DFT results

crystal & symmetry & case & theory & result \\
\hline
tetragonal HfZrAg(100) surface & I4mm, tetragonal & film 4.8 angstroms in thickness & DFT-r2SCAN & WF 3.6 eV \\
zinc aluminate spinel & - & Ag_Al center, Ag doping level: 6.25% & DFT-PBEsol & M_tot per cell 2 μB; largest atomic spin magnetic moment 0.730 μB \\